Relaxed structures from a DFT study of a free-standing (-111) film of 6 cation layers cut from monoclinic (P21/c) HfO2; bare, doped with 1 Ca for Hf and 1 O vacancy per 44 Å² cell

They can include metastable forms, forms that only their symmetry keeps from distorting, and reference structures, such as a clean host or a free molecule. Many lattices were held, and may come from another functional. Learned potentials proposed many of the starting structures, and made any amorphous part.

A film (1 Ca, 23 Hf and 47 O atoms), relaxed in r2SCAN+rVV10:
71
Lattice="6.6928 0 0 3.2212 6.5086 0 0 0 31.9" pbc="T T F"
O 8.482 4.321 7.014
O 5.523 3.479 7.457
O 0.297 0.145 7.573
Hf 3.542 4.429 7.908
O 3.381 2.325 7.965
Hf 5.366 1.538 8.179
O 7.214 6.463 8.157
Hf 7.127 4.411 8.443
Hf 2.076 0.83 8.47
O 7.317 2.274 8.966
O 5.135 5.358 9.167
O 2.348 4.553 9.503
O 5.126 1.803 10.143
O 2.361 1.096 10.522
O 6.87 4.193 10.746
Hf 7.071 2.026 11.066
O 3.421 6.497 11.232
Hf 5.36 5.56 11.295
Hf 8.813 4.929 11.491
O 4.051 4.021 11.589
Hf 3.854 2.009 11.767
O 7.318 6.341 12.069
O 1.892 2.905 12.269
O 5.769 2.18 12.632
O 5.162 5.927 13.317
O 9.048 5.175 13.687
O 3.627 1.767 13.892
Hf 7.078 6.089 14.204
O 6.892 4.073 14.423
Hf 2.129 3.17 14.46
O 0.813 1.604 14.672
Hf 5.593 2.5 14.653
Hf 3.864 6.098 14.888
O 4.1 3.91 15.221
O 5.355 0.498 15.439
O 5.782 6.319 15.776
O 1.953 3.385 16.459
O 5.826 2.728 16.862
O 3.639 5.846 17.023
Hf 3.846 3.655 17.377
Hf 5.615 0.718 17.634
Hf 2.372 0.067 17.786
O 3.721 1.635 17.76
O 7.489 5.669 17.764
Hf 7.376 3.661 18.057
O 0.857 1.467 18.399
O 5.343 4.606 18.64
O 2.545 3.916 18.846
O 5.542 0.642 19.738
O 2.524 0.27 19.977
O 7.05 3.345 20.177
Hf 0.696 1.277 20.562
Hf 5.633 4.733 20.786
O 4.305 3.242 20.88
Ca 2.313 4.313 20.981
Hf 4.107 1.286 21.099
O 7.307 5.729 21.677
O 4.043 5.801 21.777
O 2.124 2.014 21.87
O 6.074 1.617 22.058
O 5.833 4.206 23.095
O 4.004 1.19 23.228
O 2.108 4.246 23.336
Hf 7.3 5.686 23.665
Hf 3.961 5.261 23.783
Hf 5.694 2.232 23.912
Hf 2.368 2.275 23.898
O 5.898 0.018 24.409
O 5.462 6.475 24.439
O 4.025 3.289 24.698
O 7.374 2.442 24.886
